- KRhO<sub>2</sub> (potassium rhodium oxide) (space group P6<sub>3</sub>/mmc): DFT (r2SCAN) volume 12.6 Å³ per atom
- La<sub>4</sub>Si<sub>3</sub> (lanthanum silicide) (space group P-1): DFT (r2SCAN) volume 27.2 Å³ per atom
- Cd3ZnSe4 (space group P-43m): r2SCAN+rVV10 volume 26.8 Å³ per atom
- Li<sub>2</sub>MgZrF<sub>8</sub> (lithium magnesium zirconium fluoride) (space group I-4): DFT-LDA volume 9.9 Å³ per atom